DFT results

Compound; Symmetry; Case; Theory; Remark; Result
2H-tantalum disulfide; -; substitutional bismuth impurity at the tantalum site, 25% Bi substitution; r²SCAN; -; mean density of states in a window of roughly ±0.4 eV centred on EF 0.622 states/eV per atom
orthorhombic Fe3B; Pnma; -; SCAN+rVV10; -; "mean density of states in a window of roughly ±0.4 eV centred on EF 0.483 states/eV per atom; spin polarisation in the vicinity of the Fermi level -41.92 %; highest spin magnetic moment among all atomic sites 2.649 Bohr magnetons"
Mg15Y; P-6m2; -; r²SCAN; -; mean density of states in a window of roughly ±0.4 eV centred on EF 0.443 states/eV per atom
EuFe4P12; Im-3; substitutional cobalt impurity at the iron site, sublattice concentration 1/8; LDA+U; -; "mean density of states in a window of roughly ±0.4 eV centred on EF 0.522 states/eV per atom; spin polarisation in the vicinity of the Fermi level 9.48 %; net spin magnetic moment per cell 12.82 Bohr magnetons; highest spin magnetic moment among all atomic sites 6.540 Bohr magnetons"
Al9CuNiPt4; P1; neutral vacancy on the platinum sublattice (site 4 of 4), cell size N_atoms = 45; optB88-vdW; -; mean density of states in a window of roughly ±0.4 eV centred on EF 0.442 states/eV per atom
Nb4Al2CN; P-3m1; Ta substituting for Nb (next to 3 C), 1 in 16; GGA-PBEsol; -; mean density of states in a window of roughly ±0.4 eV centred on EF 0.397 states/eV per atom
Al2Ca3Ga4; C2/m; -; r²SCAN; -; mean density of states in a window of roughly ±0.4 eV centred on EF 0.358 states/eV per atom
H6K2NiPd; P-3m1; substitutional iron impurity at the nickel site, sublattice concentration 1/6; r²SCAN; -; "mean density of states in a window of roughly ±0.4 eV centred on EF 0.104 states/eV per atom; spin polarisation in the vicinity of the Fermi level -21.97 %; net spin magnetic moment per cell 1.969 Bohr magnetons; highest spin magnetic moment among all atomic sites 1.547 Bohr magnetons"
C3Hf4Sb; P63/mmc; neutral hydrogen interstitial, cell size N_atoms = 48; mBEEF; doubtful; mean density of states in a window of roughly ±0.4 eV centred on EF 0.315 states/eV per atom
Mn5Si3-type Si3Zr5; P63/mcm; substitutional gallium impurity at the silicon site, sublattice concentration 1/12; r²SCAN; -; mean density of states in a window of roughly ±0.4 eV centred on EF 0.478 states/eV per atom
MgIn7; Fm-3m; Ca substituting for Mg, 1 in 4; GGA-PBEsol; doubtful; mean density of states in a window of roughly ±0.4 eV centred on EF 0.516 states/eV per atom
Al3Ga3Y2; R-3m; neutral yttrium antisite on the aluminum site, cell size N_atoms = 32; HSE; -; mean density of states in a window of roughly ±0.4 eV centred on EF 0.309 states/eV per atom
Al7Ga5; C2/m; neutral vacancy on the gallium sublattice (next to 10 Al and 2 Ga), cell size N_atoms = 36; LDA; -; mean density of states in a window of roughly ±0.4 eV centred on EF 0.399 states/eV per atom
Co6Rh; I4/mmm; substitutional nickel impurity at the cobalt site (site 2 of 3), sublattice concentration 1/30; r²SCAN; -; "mean density of states in a window of roughly ±0.4 eV centred on EF 0.852 states/eV per atom; spin polarisation in the vicinity of the Fermi level -63.57 %; net spin magnetic moment per cell 57.9 Bohr magnetons; highest spin magnetic moment among all atomic sites 1.951 Bohr magnetons"
Ti2ZnAl; P4/mmm; neutral Al vacancy, 32-atom cell; OFR2; -; mean density of states in a window of roughly ±0.4 eV centred on EF 0.972 states/eV per atom
C4NZr5; C2/m; -; r2SCAN+D3(BJ); -; mean density of states in a window of roughly ±0.4 eV centred on EF 0.160 states/eV per atom